Calculated properties

When cubic IrRhZnGa in F4̄3m is calculated with r2SCAN (remark: without LO-TO splitting), the ω_max(Γ) is 219 cm-1. We ran r2SCAN on cubic TaRu₂In in Fm3̄m (remark: without LO-TO splitting) and found that its ω_max(Γ) is 231 cm-1. We ran PET-MAD-S 1.6 (machine-learned potential) on orthorhombic TiPd martensite ((100) plane strained biaxially by -1.2%) (remark: without LO-TO splitting) and found that its ω_max(Γ) is 247 cm-1. When cubic TeN₂ in Fd3̄m is calculated with HSE06 (remark: without LO-TO splitting), the ω_max(Γ) is 1233 cm-1. We ran PBEsol on tetragonal Sn₂GeSiAs₄ in I4̄2m (remark: doubtful: it relaxed to a cell whose proportions differ from the given one's by over 8%; without LO-TO splitting) and found that its ω_max(Γ) is 337 cm-1. We ran PET-OMAD-S (machine-learned potential) on cubic BaCa₃Pd in Pm3̄m (remark: without LO-TO splitting) and found that its ω_max(Γ) is 201 cm-1. We ran PET-OMat-S (machine-learned potential) on monoclinic Hg₄S₃Se in Cm (remark: without LO-TO splitting) and found that its ω_max(Γ) is 255 cm-1. When monoclinic ZnGa₂S₂Te₂ in C2 is calculated with PET-OMAD-S+D3(BJ) (machine-learned potential) (remark: without LO-TO splitting), the ω_max(Γ) is 324 cm-1. We ran PBEsol on cubic K₂NaIrH₆ in Fm3̄m (remark: without LO-TO splitting) and found that its ω_max(Γ) is 2035 cm-1. When ScIr2In in P4/mmm is calculated with PBEsol (remark: without LO-TO splitting), the ω_max(Γ) is 249 cm-1. We ran r2SCAN on tetragonal K₄GaBr₅ in I4 (remark: without LO-TO splitting) and found that its ω_max(Γ) is 129 cm-1. We ran PET-OMat-S (machine-learned potential) on monoclinic FeAsTe in P2₁/c (remark: without LO-TO splitting) and found that its ω_max(Γ) is 319 cm-1. We ran vdW-DF on rhombohedral MgTe (magnesium telluride) in R3̄m (-1% uniaxial deformation along [112̄0]) (remark: without LO-TO splitting) and found that its ω_max(Γ) is 245 cm-1. When rhombohedral LaLiO₂ in R3̄m is calculated with MACE-MPA-0 (machine-learned potential) (remark: without LO-TO splitting), the ω_max(Γ) is 805 cm-1. We ran HSE06 on trigonal MoIr₂Si₂ in P3̄m1 (remark: without LO-TO splitting) and found that its ω_max(Γ) is 359 cm-1. We ran SevenNet-0 (machine-learned potential) on AgZnVO4 in I-4 (+1.6% biaxial strain in the (100) plane) (remark: without LO-TO splitting) and found that its ω_max(Γ) is 798 cm-1. When tetragonal VAg in P4/nmm (at p = 16 GPa) is calculated with PBEsol (remark: without LO-TO splitting), the ω_max(Γ) is 295 cm-1. When tetragonal In₂SbTe in P4/mmm is calculated with HSE06 (remark: without LO-TO splitting), the ω_max(Γ) is 136 cm-1. When monoclinic GeCu₂O₄ in C2/c (+2.4% uniaxial deformation along [100]) is calculated with MACE-MPA-0+D3(BJ) (machine-learned potential) (remark: without LO-TO splitting), the ω_max(Γ) is 652 cm-1. When hexagonal Zr₂N₂Te in P6₃/mmc is calculated with r2SCAN (remark: without LO-TO splitting), the ω_max(Γ) is 599 cm-1. When rhombohedral Mg₂HgZnS₄ in R3m is calculated with PBEsol (remark: without LO-TO splitting), the ω_max(Γ) is 381 cm-1. When tetragonal ZrTe (zirconium monotelluride) in P4/nmm ((001) plane strained biaxially by -1.2%) is calculated with rVV10 (remark: without LO-TO splitting), the ω_max(Γ) is 194 cm-1. We ran PBEsol on trigonal Zr₂NbVN₄ in P3m1 (remark: without LO-TO splitting) and found that its ω_max(Γ) is 661 cm-1. When RbMgBi in P4/nmm is calculated with PBEsol (remark: without LO-TO splitting), the ω_max(Γ) is 242 cm-1.